DFT results

crystal; system; functional; remark; Al 2p3/2 relative binding energy (substrate line set to zero) [eV]
AlN(0001), with three F for every four top Al atoms; "surface Al atom (bonded to 3 N and F; 1.8 Å below the adsorbate-free surface's top heavy atom) beside intact adsorbed WF6, coverage 1.00 per nm²"; PBEsol ΔSCF on r²SCAN+rVV10 geometries; "its lab check passed, but had no case like this; the slab has an unscreened polarization field; the slab's own field lowers the top's lines by roughly 0.55 eV against the substrate's; a bond of the surface opens"; 0.84
a-Al2O3 (7.2 OH/nm²); "surface Al atom (bonded to 5 O, and to S of the adsorbate; 2.0 Å below the adsorbate-free surface's top heavy atom) beside intact adsorbed HexSH, coverage 0.45 per nm²"; PBEsol ΔSCF on r²SCAN+rVV10 geometries; "its lab check passed, but had no case like this; one small patch, and a learned potential made the glass; the surface is metastable, as it has a lower form"; 0.53